Computed values

Task: estimate the r2SCAN + Boltzmann transport with a constant mean free path result for NiLuBC (P4/nmm) (r2SCAN structure) (remark: this method missed its lab check).
Answer: apparent carrier concentration from the magnitude of the mean Hall coefficient at 295 K 1.57 ×10²² cm⁻³ and Hall mobility per nm of mean free path at 295 K 1.69 cm² V⁻¹ s⁻¹